At the DFT (r2SCAN) level, the (0 0 1) face of tetragonal Pd5TlAs (space group P4/mmm, No. 123) shows an adsorption energy of intact H2S (r²SCAN) of -0.64 eV.
According to DFT (r2SCAN), the (1 1 2) face of tetragonal La2Pt4ZnSi3 (space group P-4m2, No. 115) has an adsorption energy of intact H2S (r²SCAN) of -0.67 eV.
At the DFT (r2SCAN) level, orthorhombic LaAu5Zn (space group Pnma, No. 62) shows a V/N of 19.7 Å^3/atom.
According to DFT (r2SCAN), M-type holmium orthotantalate has a ρ of 9.40 g/cm³ and an energy above the convex hull of competing phases of -66 meV per atom.
At the DFT (r2SCAN) level, the (0 1 -1) face of triclinic Fe3Al3Ge2 (space group P-1, No. 2) shows a surface energy of 1.25 J/m².
According to DFT-PBEsol, the (10-14) face of rhombohedral PdAu6 (space group R-3m, No. 166) has an E_vac − E_F of 5.09 eV.
At the DFT (r2SCAN) level, tetragonal SrRh4Sb2 (space group P42/mnm, No. 136) shows a net magnetic moment μ of 0.00 μB per atom.
According to r2SCAN, against HSE06's band edges, O at an interstitial site (O(i)) in zinc blende cadmium(II) telluride (space group F-43m, No. 216) has an E_A − E_V of 1.20 eV and a deepest defect transition level, from the nearer of the VBM and CBM of 0.31 eV.
At the DFT (r2SCAN) level, V2InC (space group P63/mmc) shows a ρ of 7.17 g/cm³, an energy above the convex hull of competing phases of -4 meV per atom, an E_coh per atom of 5.28 eV atom⁻¹ and a density of states at the Fermi level of 0.60 per eV per atom.
According to r2SCAN+rVV10, tetragonal MgHgSnSe4 (space group I-4, No. 82) has a formation energy of -0.64 eV atom⁻¹.
According to r2SCAN+rVV10, tetragonal Ag2CdSnTe4 (space group I-42m, No. 121) has a ρ of 5.95 g/cm³, an energy above the convex hull of competing phases of 24 meV per atom and an E_coh per atom of 2.84 eV atom⁻¹.
At the r2SCAN+rVV10 level, monoclinic ZnBe2Te3 (space group Cc, No. 9) shows a net magnetic moment μ of 0.00 μB per atom.
At the DFT (r2SCAN) level, orthorhombic CaHoGaO4 (space group Pnma, No. 62) shows a formation energy of -3.12 eV atom⁻¹.
According to r2SCAN+rVV10, the (2 0 -1) face of monoclinic PdRh2Nb4Te12 (space group C2/m, No. 12) has an E_vac − E_F of 4.89 eV.
According to DFT (r2SCAN), the (001) surface of RbB3O5 (space group P212121) (remark: perhaps lowered by a distortion) has a surface energy of 0.52 J/m².
At the DFT (r2SCAN) level, orthorhombic RuGe2 (space group Cmce, No. 64) shows a shear modulus of elasticity of 73 GPa and a modulus of elasticity of 188 GPa.